Q: What does ωB97M-V/SMD//B3LYP-D4 give for the aqueous cleavage of the Si-N bond of SiCl(OH)2-NHSiH3 (a cluster model of nitride with leftover Cl) by HF2⁻ with NH4⁺ (3 further explicit waters, etchant at 1 mol/L, its parts already together, associative path) (remark: this method missed its lab check)?
A: The Eel(product complex) − Eel(separated reactants) is -126.3 kJ/mol.